DFT results

SiCl₂ on Si-terminated hexagonal MoSi₂(10-11) by detailed balance with unit sticking on RPBE//rev-vdW-DF2 (remark: the same calculation in rev-vdW-DF2 missed its lab check on binding energies; some starts fell apart, so it may be short-lived) -> lg(k_des/s⁻¹) at T = 200 °C 0.8, lg(k_des/s⁻¹) at T = 300 °C 3.6, lg(k_des/s⁻¹) at T = 400 °C 5.5
initially clean Si(100)-p(2×2) with buckled dimers after adsorption of 8.5 Cl atoms per nm², removal of one surface atom as SiCl3(g), in-plane supercell area: 1.18 nm2 by RPBE//r²SCAN+rVV10 (remark: not checked against measurements; a rebuilt layer, which a real surface needn't reach; an upper bound) -> removal energy at the easiest site found, with any ligands taken from the surface 1.67 eV